Calculations on FeB-type TiSi (#62) (biaxially strained by +1.6% in the (100) plane) with vdW-DF2 yield a density of states within about 0.2 eV of the Fermi level of 0.362 states/eV per atom, an energy relative to the unstrained cell of 5.824 meV/atom and a mean in-plane stress, positive in tension of 3.660 GPa. With r2SCAN meta-GGA, we obtain for ScNi (#221) a density of states within about 0.2 eV of the Fermi level of 0.653 states/eV per atom and a mean Fermi velocity of 6.065 10⁵ m/s. Calculations on Pt₅Ag₃ (#166) (with the lattice vectors of Pt₅Pd₃) with MS0 yield a density of states within about 0.2 eV of the Fermi level of 0.681 states/eV per atom. Calculations on TaWSe₂Te₂ (#156) (biaxially strained by +1% in the (0001) plane) with DFT-LDA yield a density of states within about 0.2 eV of the Fermi level of 0.513 states/eV per atom. Calculations on WRhAl (#151) with HISS+SOC yield a density of states within about 0.2 eV of the Fermi level of 0.387 states/eV per atom. Calculations on ordered Ta₀.₅Nb₀.₅Pd (#99) (with the lattice vectors of TaVPd₂) with r2SCAN+SOC yield a density of states within about 0.2 eV of the Fermi level of 0.598 states/eV per atom and a mean Fermi velocity of 4.235 10⁵ m/s. With TM, we obtain for Lu2IrNi3 (R-3m) a density of states within about 0.2 eV of the Fermi level of 0.916 states/eV per atom. Calculations on BaAg₅ (#191) with HSEsol+SOC yield a density of states within about 0.2 eV of the Fermi level of 0.471 states/eV per atom.